Simulation summary

1. Ti2ZrMoSe8 in C2/m: DFT-HSE06 (remark: doubtful: it includes the strain energy of another functional's geometry) formation energy per atom -1.11 eV per atom
2. NbCoTe2 in P3m1: HSE03 calculated direct gap Eg,dir 1.117 eV
3. Cu3AsS4 in P-43m, neutral vacant S site (Va_S), 32-atom supercell: DFT-HSE06 density of electronic states g(E) within roughly 0.4 eV on either side of the Fermi level 0.131 states/eV per atom
4. Ba3FeSb2O6(10-10) surface in P-3m1, 5.0 Å thick layer: DFT-r2SCAN (remark: not the ground state) density of electronic states g(E) within roughly 0.2 eV on either side of the Fermi level 0.391 states/eV per atom, largest local spin magnetic moment μ_spin 3.781 μ_B
5. LaCoSb2(100) surface in P4/nmm, 8.7 Å thick layer: WC work function 3.51 eV
6. Sr3Pd in Cmcm, substitutional Ba on the Sr site (Ba_Sr) (14-fold site), 1 of 18 replaced: optB88-vdW (remark: doubtful: it includes the strain energy of another functional's geometry) ΔE_sub 0.05 eV
7. CdZnTe2 in P-4m2, neutral O in an interstitial position (O_i), 32-atom supercell: DFT-r2SCAN calculated largest energy gap near the Fermi level 1.402 eV, calculated energy separation between the highest filled and lowest empty states 1.402 eV
8. GaAl2PSb2 in Cm, neutral vacant Sb site (Va_Sb), 30-atom supercell: DFT-r2SCAN mean radial displacement of the defect's first coordination shell (positive outward) -0.243 Å, displacement d_max of the most displaced host atom 0.658 Å
9. CuAgCdGeTe4 in C2: PET-MAD-S 1.6+D3(BJ) (machine-learned potential) ΔE_mix vs. I-42m Cu2CdGeTe4 and I-42m Ag2CdGeTe4 0.149 meV/atom
10. SrPdZnGa in R3m, Hf substituting for Sr, 1 in 8: MACE-MPA-0 (machine-learned potential) ΔE_sub 1.75 eV
11. HfRh6Al5 in Cmmm: DFT-r2SCAN density of electronic states g(E) within roughly 0.4 eV on either side of the Fermi level 0.387 states/eV per atom
12. MgZn2SSe2 in Imm2, (010) surface, 10.0 Å film: r²SCAN+D3(BJ)-ATM specific surface energy 0.63 J m⁻²
13. tetradymite (Bi2Te2S) in R-3m, substitutional Si on the Bi site (Si_Bi), 1 of 14 replaced: DFT (LDA) calculated energy separation between the highest filled and lowest empty states 0.000 eV
14. Ti3Pt5 in P4/mmm, (110) surface, 9.3 Å film: DFT-r2SCAN specific surface energy 1.62 J m⁻²
15. CoAuSn4 in P4/mmm: PET-OMat-S (machine-learned potential) bulk modulus B0 68 GPa
16. Ga3BNAs3 in P1, neutral vacant As site (Va_As) (next to 4 Ga), 32 atoms per supercell, pure elements as reference: DFT-HSE06 (remark: doubtful: it includes the strain energy of another functional's geometry) defect formation energy 1.30 eV
17. KBiSeTe(11-20) surface in R3m, 6.6 Å thick layer: HISS+SOC ionization potential 4.76 eV
18. ZrVTe4, two-dimensional structure: DFT-HSE06 (remark: doubtful: this k-mesh is coarse for a metal) work function 5.31 eV
19. Ca6Mg2N in Fm-3m: HSEsol density of electronic states g(E) within roughly 0.2 eV on either side of the Fermi level 0.673 states/eV per atom
20. Ca3AsClBr2 in P4/mmm, neutral antisite Cl on the As sublattice (Cl_As), 28 atoms per supercell, pure elements as reference: DFT-HSE06 (remark: doubtful: it includes the strain energy of another functional's geometry) defect formation energy 1.85 eV
21. PbCdOCl2(001) surface in P2_1/c, 8.9 Å thick layer: HSEsol (remark: doubtful: it includes the strain energy of another functional's geometry) specific surface energy 0.50 J m⁻²
22. Zr5Sn3Si in P6_3/mcm, neutral antisite Sn on the Si sublattice (Sn_Si), 36 atoms per supercell, pure elements as reference: DFT-r2SCAN defect formation energy 1.30 eV
23. Ru2Co4PtGeSi4 in I4mm: DFT-r2SCAN (remark: doubtful: it includes the strain energy of another functional's geometry) ΔE_mix vs. P4mm RuCo2GeSi2 and P4mm RuCo2PtSi2 -30.95 meV/atom
24. TiVMo2N4 in P3m1, substitutional Sn on the vanadium site (Sn_V), 1 of 4 replaced: DFT-HSE06 (remark: doubtful: it includes the strain energy of another functional's geometry) ΔE_sub 5.49 eV